Computed values

| crystal | space group | system | method | result |
|---|---|---|---|---|
| Zr2Ru3SbAs | R3m | gap: HSE06, wavelength: 365, period: 100, width: 30, height: 150 | Meep, on r2SCAN with the gap of HSE06 | wire-grid PER at 365 nm 52.7 dB; TM transmittance of the wire-grid polarizer at 365 nm 59 % |
| SrNi2Ge | Pmmn, orthorhombic | - | DFT (r2SCAN) | mass per unit volume 6.05 g/cm^3; energy relative to competing phases -3 meV per atom; cohesive energy 4.16 eV/atom; DOS(E_F) 0.36 per eV per atom |